DFT results

- YCoGe2 (Cmcm): r2SCAN+SOC + Boltzmann transport (remark: the same calculation in r2SCAN missed its lab check) a-axis electron mean free path at 295 K, ρλ/ρph 6.59 nm, electron mean free path λ along b at 295 K, from the ρλ product and the phonon-limited resistivity 6.03 nm, phonon-limited electron mean free path at 295 K along the c axis, calculated as ρλ divided by the phonon-limited resistivity 6.61 nm, current-weighted electron MFP along a at 295 K 6.96 nm, current-weighted electron MFP along b at 295 K 6.40 nm, c-axis electron mean free path at 295 K (current-weighted average) 6.79 nm
- Nb3B4 (Immm): PBEsol + Boltzmann transport (remark: the same calculation in r2SCAN missed its lab check) a-axis electron mean free path at 295 K, ρλ/ρph 11.9 nm, electron mean free path λ along b at 295 K, from the ρλ product and the phonon-limited resistivity 11.3 nm, phonon-limited electron mean free path at 295 K along the c axis, calculated as ρλ divided by the phonon-limited resistivity 11.8 nm, current-weighted electron MFP along a at 295 K 12.6 nm, current-weighted electron MFP along b at 295 K 12.2 nm, c-axis electron mean free path at 295 K (current-weighted average) 12.6 nm